Calculated properties

DFT-r2SCAN run on β-calcium, (211)-oriented surface, terminated by a half layer of Ca over Ca finished: workfunction = 2.8 eV; vs measured: Ca (Fm-3m): work function 2.8 eV (polycrystal, averaged literature data)
DFT-r2SCAN run on rutile-type tantalum dioxide, (001)-oriented surface, terminated by TaO2 over TaO2 finished: workfunction = 3.2 eV
DFT-r2SCAN run on cubic Hg4Pt (Im-3m), (100)-oriented surface, terminated by a half layer of Pt over 4 Hg finished: workfunction = 4.4 eV
DFT-r2SCAN run on monoclinic BiAg3Se4 (C2/m), (100)-oriented surface, terminated by AgBiSe2 over Se finished: workfunction = 4.8 eV
r2SCAN+rVV10 run on hexagonal TiPr3Sb5 (P6_3/mcm), (10-11)-oriented surface, terminated by Sb over Pr finished: workfunction = 4.2 eV
DFT-r2SCAN run on tetragonal AlPdNi4P (P4/mmm), (101)-oriented surface, terminated by Ni over Ni and AlP finished: workfunction = 4.4 eV
DFT-r2SCAN run on orthorhombic Ti4Sr4O11 (Amm2), (100)-oriented surface, terminated by 2 O over 2 Sr finished: workfunction = 1.0 eV
DFT-r2SCAN run on CuAu-I-type PdMn, (001)-oriented surface, terminated by Mn over Pd finished: workfunction = 4.3 eV
DFT-r2SCAN run on Sr3CaRhO6 (R-3c), (02-21) surface, ending in O over O, SrCaO (out of SrCaO2) and O finished: workfunction = 4.2 eV
DFT-r2SCAN run on NdCrOSe2 (C2/m), (20-1) surface, ending in Se over Nd finished: workfunction = 4.5 eV
DFT-r2SCAN run on orthorhombic In7SrK2 (Cmcm), (100)-oriented surface, terminated by In7SrK2 over In7SrK2 finished: workfunction = 3.4 eV
DFT-r2SCAN run on YIr3Ga2 (P6/mmm), (11-21) surface, ending in YIr2Ga2 over Ir finished: workfunction = 4.5 eV
DFT-r2SCAN run on rhombohedral Rh4Sc3Ca (R-3m), (01-12)-oriented surface, terminated by a half layer of Sc over 2 Rh finished: workfunction = 3.2 eV
DFT-r2SCAN run on cubic Zn2Ag2F7 (Fd-3m), (100)-oriented surface, terminated by 3 F (out of 5 F) over F finished: workfunction = 7.6 eV
r2SCAN+rVV10 run on cubic Cr2ZnTe4 (Fd-3m), (110)-oriented surface, terminated by a half layer of Te over ZnCrTe2 finished: workfunction = 5.0 eV
DFT-r2SCAN run on L12 Pd3La (Pm-3m), (110)-oriented surface, terminated by a half layer of Pd over LaPd finished: workfunction = 3.6 eV
DFT-r2SCAN run on Mn3Fe2Si3 (P63/mcm), (0001) surface, ending in half a plane of Fe over Mn3Si3 finished: workfunction = 4.0 eV
DFT-r2SCAN run on Ti3C2O (C2/m), (131) surface, ending in Ti3C2O over Ti3C2O finished: workfunction = 3.2 eV
DFT-r2SCAN run on NbMo4 (C2/m), (100) surface, ending in Nb over Mo finished: workfunction = 3.6 eV
DFT-r2SCAN run on orthorhombic Sn4Mn4La3 (Immm), (001)-oriented surface, terminated by La over 2 Mn finished: workfunction = 3.0 eV
DFT-r2SCAN run on SrPd2Si2 (I4/mmm), (001) surface, ending in Sr over Si finished: workfunction = 2.5 eV
DFT-r2SCAN run on tetragonal IrLaGe (I4_1md), (101)-oriented surface, terminated by a half layer of La over Ge finished: workfunction = 3.7 eV
DFT-r2SCAN run on orthorhombic Ni3Ca2 (Cmce), (001)-oriented surface, terminated by Ni over Ca finished: workfunction = 3.1 eV
r2SCAN+rVV10 run on Ca5Ga2Sb6 (Pbam), (010) surface, ending in half a plane of Ca over Ca and Sb finished: workfunction = 3.3 eV
DFT-r2SCAN run on NaAlGe (P4/nmm), (101) surface, ending in Na over Al finished: workfunction = 2.6 eV
DFT-r2SCAN run on HfZrN2 (P63/mmc), (10-11) surface, ending in Zr over N and Hf finished: workfunction = 3.2 eV
r2SCAN+rVV10 run on rhombohedral YbRbS2 (R-3m), (10-11)-oriented surface, terminated by a half layer of Rb over S finished: workfunction = 4.1 eV
DFT-r2SCAN run on rhombohedral CuSi64 (R-3m), (11-20)-oriented surface, terminated by 16 Si over 16 Si and 16 Si finished: workfunction = 4.9 eV
DFT-r2SCAN run on orthorhombic PtRh2Ti3 (Cmmm), (010)-oriented surface, terminated by TiRh over TiRh finished: workfunction = 4.3 eV
DFT-r2SCAN run on orthorhombic RuTbB2 (Pnma), (101)-oriented surface, terminated by Tb2Ru over 2 B finished: workfunction = 2.5 eV
DFT-r2SCAN run on monoclinic Mg7La4Ge6 (C2/m), (100)-oriented surface, terminated by a half layer of Mg over Mg and Mg finished: workfunction = 3.1 eV
DFT-r2SCAN run on tetragonal Ir2TbSi2 (I4/mmm), (001)-oriented surface, terminated by Tb over Si finished: workfunction = 2.7 eV